Computed values

| crystal | theory | remark | electron barrier [eV] | hole barrier [eV] |
|---|---|---|---|---|
| TiOs on AlGaN2(0001) | r²SCAN with HSE06 band edges | this method failed its lab check | 0.72 | 3.46 |
| hexagonal V₂AlC (0001) deposited on cubic AgCl (111) | r²SCAN+rVV10 with HSE06 band edges | this method failed a lab check: a barrier's change between two metals on one substrate | 0.24 | 2.12 |